[r²SCAN] Gd4 O12 Ti3 (space group P2₁/c) (remark: the magnetic order is undecided): maximum magnetic moment on an individual atom = 6.85 μ_B, magnetic polarization J = 0.00 T, energy change from FM to the most stable non-FM ordering = -1 meV per magnetic atom